v2-sregTM predicts that a Cl substitutional on O (next to 6 Cd) in monoclinic HgCd4O5 (space group C2/m, monoclinic) (1 in 15) has a DOS within ~0.4 eV of EF of 0.046 states/eV per atom. LDA (VWN) predicts that Co2PdCuO (space group P4/mmm) has a DOS within ~0.4 eV of EF of 1.097 states/eV per atom, a spin polarization around the Fermi energy of -67.90 % and a max. atomic spin moment ms of 1.252 μB. mBEEF predicts that a La substitutional on Ba in monoclinic Pt8Ba2As (space group Cm, monoclinic) (1 in 6) has a DOS within ~0.4 eV of EF of 0.480 states/eV per atom. DFT-LDA predicts that hexagonal Ni3TiGe2 (space group P6_3/mmc, hexagonal) has a DOS within ~0.4 eV of EF of 0.716 states/eV per atom. DFT-LDA gives a Cl substitutional on O (site 11 of 12) in monoclinic Al15Fe9O32 (space group C2/m, monoclinic) (1 in 32) (remark: not the ground state) a DOS within ~0.4 eV of EF of 0.451 states/eV per atom, a spin polarization around the Fermi energy of -92.31 %, a total spin magnetic moment of the cell of 36.03 μB and a max. atomic spin moment ms of 3.631 μB. r2SCAN+SOC predicts that a neutral Nb antisite on the Ir site in tetragonal Ir2Nb5Ta (space group P-4m2, tetragonal) (32-atom cell) has a DOS within ~0.4 eV of EF of 0.660 states/eV per atom. HSE06 hybrid DFT predicts that monoclinic Mo3Ti2Si4 (space group P2_1/c, monoclinic) has a DOS within ~0.4 eV of EF of 0.492 states/eV per atom. SG4 predicts that a neutral Hf interstitial in Hf4SiN2 (space group Cmcm) (42-atom cell) has a DOS within ~0.4 eV of EF of 0.376 states/eV per atom. DFT (PBEsol) predicts that Fe substituting for Ir in ScHfIr2 (space group P4/mmm) (1 in 16) has a DOS within ~0.4 eV of EF of 0.499 states/eV per atom. r2SCAN meta-GGA gives trigonal Nb5Ta5C2N3 (space group P3m1, trigonal) a DOS within ~0.4 eV of EF of 0.391 states/eV per atom. HSE12s predicts that a neutral Zr vacancy in Zr2NiAl8 (space group P4/mmm) (33-atom cell) has a DOS within ~0.4 eV of EF of 0.287 states/eV per atom. DFT (PBEsol) predicts that a Co substitutional on Fe in hexagonal FeZr5Sb3 (space group P6_3/mcm, hexagonal) (1 in 4) has a DOS within ~0.4 eV of EF of 0.738 states/eV per atom, a spin polarization around the Fermi energy of -3.40 % and a max. atomic spin moment ms of 1.006 μB. HSE12s predicts that a Mn substitutional on W (site 1 of 3) in monoclinic ditungsten trinitride (W2N3) (space group Cm, monoclinic) (1 in 12) has a DOS within ~0.4 eV of EF of 0.145 states/eV per atom. r2SCAN meta-GGA gives Cu2STe (space group I-42d) a DOS within ~0.4 eV of EF of 0.684 states/eV per atom. r2SCAN meta-GGA gives a Si substitutional on As in tetragonal CuPd7As2 (space group I4/mmm, tetragonal) (1 in 6) a DOS within ~0.4 eV of EF of 0.442 states/eV per atom. DFT-LDA predicts that trigonal PtScMg (space group P31m, trigonal) has a DOS within ~0.4 eV of EF of 0.787 states/eV per atom.